Within ωB97X-D3(BJ), the gas-phase oxidative-addition pathway from RhCl(PF3) + NH3 to RhH(NH2)Cl(PF3) (remark: a species has a lower, rearranged form) is found to have a Hirshfeld (stockholder) charge of rhodium in the product of 0.34 e.
the gas-phase oxidative-addition pathway from Rh(CH2CHCH2)(CO) + CH3CH2I to Rh(CH2CHCH2)(C2H5)I(CO) was studied in ωB97X-D3(BJ), where its Hirshfeld (stockholder) charge of rhodium in the product equals 0.34 e.
the gas-phase oxidative addition Rh(C2H4)(acac) + H2O → RhH(C2H4)(acac)(OH) (acac: acetylacetonate) was studied in ωB97X-D3(BJ) (remark: a species has a lower, rearranged form), where its Hirshfeld (stockholder) charge of rhodium in the product equals 0.47 e.
the gas-phase oxidative-addition pathway from RhCl(CO)2 + SiH2Cl2 to Rh(SiH2Cl)Cl2(CO)2 was studied in ωB97X-D3(BJ), where its Hirshfeld (stockholder) charge of rhodium in the product equals 0.27 e.
the gas-phase oxidative addition Rh(EtCp)(CO) + NH3 → RhH(EtCp)(NH2)(CO) was studied in ωB97X-D3(BJ), where its Hirshfeld (stockholder) charge of rhodium in the product equals 0.36 e.